DFT results

Calculations on AgCuIn₄ intermetallic (space group I422, #97) with MACE-MPA-0 (machine-learned potential) yield a modulus of rigidity (Hill average) of 11.93 GPa, a Hill Young's modulus EH of 33.33 GPa, an elastic stiffness coefficient c11 of 73.26 GPa, an elastic stiffness coefficient c12 of 46.88 GPa, an elastic stiffness coefficient c13 of 41.85 GPa and an elastic stiffness coefficient c33 of 75.36 GPa.
Calculations on ordered Si₀.₅Ge₀.₅ (space group P6₃/mmc, #194) with PET-MAD-S 1.6 (machine-learned potential) yield a modulus of rigidity (Hill average) of 32.68 GPa, a Hill Young's modulus EH of 86.79 GPa, a relative energy vs. the P-6m2 polymorph of 470.6 meV/atom, a Poisson's ratio νH in the Hill approximation of 0.328, a longitudinal sound velocity vl (polycrystalline) of 5.205 km s⁻¹ and a polycrystalline transverse sound velocity of 2.633 km s⁻¹.
Calculations on Mg₂C (dimagnesium carbide) (space group Fm-3m, #225) with LDA yield a modulus of rigidity (Hill average) of 89.54 GPa, a Hill Young's modulus EH of 208.4 GPa, an elastic stiffness coefficient c11 of 301.9 GPa, an elastic stiffness coefficient c12 of 3.98 GPa and an elastic stiffness coefficient c44 of 62.87 GPa.
With GGA-PBEsol, we obtain for Ga₃PAs₂ (space group P3m1, #156) a modulus of rigidity (Hill average) of 46.34 GPa, a Hill Young's modulus EH of 115.1 GPa, an elastic stiffness coefficient c11 of 143.9 GPa, an elastic stiffness coefficient c12 of 43.75 GPa and an elastic stiffness coefficient c13 of 34.91 GPa.
Calculations on ordered Sn₀.₅GeSi₁.₅N₄ (space group Pm, #6) with PET-OMAD-S (machine-learned potential) yield a modulus of rigidity (Hill average) of 75.40 GPa, a Hill Young's modulus EH of 194.0 GPa, a Poisson's ratio νH in the Hill approximation of 0.286, a hardness (Vickers, empirical estimate) of 11.39 GPa, a longitudinal sound velocity vl (polycrystalline) of 7.426 km s⁻¹ and a polycrystalline transverse sound velocity of 4.064 km s⁻¹.
Calculations on ordered HgS₀.₇₅Te₀.₂₅ (space group P3m1, #156) with Stillinger-Weber (force field) yield a modulus of rigidity (Hill average) of 19.12 GPa, a Hill Young's modulus EH of 51.82 GPa, an elastic stiffness coefficient c11 of 83.46 GPa, an elastic stiffness coefficient c12 of 47.63 GPa, an elastic stiffness coefficient c13 of 45.03 GPa and an elastic stiffness coefficient c33 of 94.16 GPa.
Calculations on ordered AlP₀.₂As₀.₆Sb₀.₂ (space group Cm, #8) with PET-MAD-S 1.6 (machine-learned potential) yield a modulus of rigidity (Hill average) of 38.44 GPa, a Hill Young's modulus EH of 96.41 GPa, a Poisson's ratio νH in the Hill approximation of 0.254, a hardness (Vickers, empirical estimate) of 5.805 GPa, a longitudinal sound velocity vl (polycrystalline) of 5.688 km s⁻¹ and a polycrystalline transverse sound velocity of 3.267 km s⁻¹.
Calculations on Fe₄CoPt₂Ni intermetallic (space group R3m, #160) with EAM (force field) yield a modulus of rigidity (Hill average) of 74.47 GPa, a Hill Young's modulus EH of 201.1 GPa, an elastic stiffness coefficient c11 of 362.1 GPa, an elastic stiffness coefficient c12 of 171.1 GPa, an elastic stiffness coefficient c13 of 140.7 GPa and an elastic stiffness coefficient c33 of 389.0 GPa.
Calculations on gallium aluminum arsenide (Ga₂Al₅As₇) (space group C2, #5) (C2 order with 48% unlike pairs) with GFN1-xTB (tight binding) yield a modulus of rigidity (Hill average) of 28.45 GPa and a Hill Young's modulus EH of 74.31 GPa.
With PET-OMat-S (machine-learned potential), we obtain for niobium tungsten chromium nitride (NbWCr₂N₂) (space group P4mm, #99) a modulus of rigidity (Hill average) of 136.2 GPa, a Hill Young's modulus EH of 355.1 GPa, an elastic stiffness coefficient c11 of 482.7 GPa, an elastic stiffness coefficient c12 of 342.9 GPa, an elastic stiffness coefficient c13 of 146.0 GPa and an elastic stiffness coefficient c33 of 504.4 GPa.
Calculations on magnesium aluminum sulfide (Mg₃Al₂S₆) (space group R3, #146) with SevenNet-l3i5 (machine-learned potential) yield a modulus of rigidity (Hill average) of 18.54 GPa, a Hill Young's modulus EH of 47.83 GPa, an elastic stiffness coefficient c11 of 62.82 GPa, an elastic stiffness coefficient c12 of 25.10 GPa, an elastic stiffness coefficient c13 of 24.54 GPa and an elastic stiffness coefficient c33 of 67.93 GPa.
With PET-OMat-S (machine-learned potential), we obtain for rock-salt yttrium arsenide (space group Fm-3m, #225) a modulus of rigidity (Hill average) of 48.58 GPa, a Hill Young's modulus EH of 119.5 GPa, an elastic stiffness coefficient c11 of 173.8 GPa, an elastic stiffness coefficient c12 of 23.83 GPa and an elastic stiffness coefficient c44 of 36.08 GPa.
With PET-MAD-S 1.6 (machine-learned potential), we obtain for NaCsGeF₆ (space group F-43m, #216) a modulus of rigidity (Hill average) of 11.01 GPa, a Hill Young's modulus EH of 29.35 GPa, an elastic stiffness coefficient c11 of 38.39 GPa, an elastic stiffness coefficient c12 of 24.84 GPa, an elastic stiffness coefficient c44 of 15.24 GPa and a Poisson's ratio νH in the Hill approximation of 0.333.
Calculations on MoTaN2 (space group P63/mmc) with MACE-MPA-0 (machine-learned potential) yield a modulus of rigidity (Hill average) of 169.2 GPa, a Hill Young's modulus EH of 448.0 GPa, an elastic stiffness coefficient c11 of 661.9 GPa, an elastic stiffness coefficient c12 of 318.9 GPa, an elastic stiffness coefficient c13 of 271.5 GPa and an elastic stiffness coefficient c33 of 761.9 GPa.
With MACE-MPA-0 (machine-learned potential), we obtain for Hf₂SiN₄ (space group Fd-3m, #227) a modulus of rigidity (Hill average) of 149.2 GPa, a Hill Young's modulus EH of 375.5 GPa, an elastic stiffness coefficient c11 of 439.9 GPa, an elastic stiffness coefficient c12 of 168.1 GPa, an elastic stiffness coefficient c44 of 158.9 GPa and a Poisson's ratio νH in the Hill approximation of 0.258.
Calculations on titanium tungsten boride (TiWB₃) (space group Cmcm, #63) with SevenNet-0 (machine-learned potential) yield a modulus of rigidity (Hill average) of 76.18 GPa and a Hill Young's modulus EH of 210.2 GPa.